ScHgInC2 (space group P-4m2)
functional: DFT-PBEsol
computed bandgap energy: 0.00 eV

TaS2, sheet, +1.6% biaxial strain in its plane
functional: BLYP
lowest zone-centre optic mode frequency (negative when imaginary): 149.7 cm⁻¹

CaGeF4 (space group No. 129)
functional: PET-MAD-S 1.6+D3(BJ) (machine-learned potential)
cell volume per atom: 13.1 Å³/atom

zinc blende scandium nitride (space group No. 216)
functional: DFT-PBEsol
VRH shear modulus G: 44.24 GPa
Hill Young's modulus EH: 120.8 GPa
stiffness matrix element C11: 178.6 GPa
stiffness matrix element C12: 134.6 GPa
stiffness matrix element C44: 70.30 GPa

NaBiS2 (space group I41/amd), +2% biaxial strain in the (001) plane
functional: DFT-PBEsol
mh* (harmonic average over directions): 0.172 m₀
energy relative to the unstrained structure: 8.342 meV/atom
⟨σ∥⟩ (tension positive): 2.890 GPa

Mg4Se3S (space group No. 215)
functional: PBEsol0
computed lowest direct bandgap: 4.294 eV

PbSi7C4Ge4 (space group No. 156)
functional: DFT-PBEsol
density of states N(E) averaged over approximately EF ± 0.4 eV: 0.159 states/eV per atom

Ba2LaTaO6 (space group No. 148), biaxially strained by +4.5% in the (0001) plane
functional: DFT-PBE
lattice parameter a: 6.465 angstrom
cell parameter along the c axis: 14.40 angstrom
D_calc: 6.600 g/cc
average nearest-neighbor distance ⟨dNN⟩: 2.245 angstrom
shortest center-to-vertex distance in the Ta coordination polyhedron: 2.041 angstrom
longest Ta–neighbour distance in the first coordination sphere: 2.041 angstrom

beta-tin monoselenide, (010) in-plane biaxial strain of +2%, no out-of-plane cell relaxation
functional: rev-vdW-DF2
energy relative to the unstrained structure: 7.776 meV/atom
⟨σ∥⟩ (tension positive): 2.235 GPa

Hf4CN3 (space group No. 65), +1.5% strain applied along the [010] axis
functional: DFT-PBEsol
cell volume per atom: 11.7 Å³/atom

Sr2RuNbO6 (space group No. 123)
functional: SevenNet-l3i5 (machine-learned potential)
lowest zone-centre optic mode frequency (negative when imaginary): 73.12 cm⁻¹

La2TaNbO8 (space group No. 3)
functional: MACE-MPA-0+D3(BJ) (machine-learned potential)
incompressibility: 139 GPa